Simulation summary

Q: What does r2SCAN give for the Frank partial of vacancy type in GaP [F-43m] (Burgers vector 1/3⟨111⟩, line along ⟨110⟩, fault plane (111), core structure: 5/7 ring, with every atom fourfold, dipole array with cores 16 Å apart) (remark: not checked against measurements; the cell has little or no gap, so it may not be converged)?
A: The shortest Ga-P bond length at the P core is 2.27 Å, the maximum Ga–P bond length at the P core is 2.53 Å, the shortest P–P bond in the P dislocation core is 2.15 Å and the longest P–P bond length in the P dislocation core is 2.60 Å.